First-principles data

We ran PBEsol on cesium niobium oxide (Cs3NbO4) in Imm2, #44 (-0.75% (001) biaxial strain) and found that its electron effective mass is 0.53 m₀.
We ran PBEsol on RbCrS2O8 in P-3, #147 (+1.2% shear, axes [0001] and [1-100]) (remark: doubtful) and found that its electron effective mass is 6.44 m₀.
When strontium osmium fluoride (SrOsF6) in R-3m, #166 is calculated with r2SCAN (remark: doubtful), the electron effective mass is 6.64 m₀.
We ran WC on MgPb2SeTe2 in Immm, #71 and found that its electron effective mass is 0.23 m₀.
We ran r2SCAN+D3(BJ) on C6H2B2Cl2Te4 in P-1, #2 (2 GPa) and found that its electron effective mass is 0.71 m₀.
When tin cadmium telluride (SnCdTe2) in R3m, #160 is calculated with PBEsol, the electron effective mass is 0.43 m₀.
We ran r2SCAN on mercury indium sulfide (HgIn2S4) in I-4, #82 and found that its electron effective mass is 0.19 m₀.
When Pb2Sc2O5 in P4/mmm is calculated with r2SCAN, the electron effective mass is 0.28 m₀.